Computed values

| crystal | space group | theory | mean atomic volume [Å^3/atom] |
|---|---|---|---|
| L10 AuPd | - | PW91 | 16.6 |
| cadmium metatantalate (CdTa2O6) | C2/m, No. 12 | PBEsol | 13.3 |
| Zn3Pb2BaO6 | C2, No. 5 | MACE-MPA-0 (machine-learned potential) | 16.7 |
| Cd5ZnS6 | P31m, No. 157 | LDA | 23.4 |